Computed values

crystal	symmetry	system	theory	mean distance to the nearest neighbour [Å]	distance between the film's outermost nuclei [Å]	shortest distance between two atoms [Å]
Ti2Pt3Zn (100)	C2/m	film thickness 4.1 Å	r2SCAN	2.523	2.638	2.454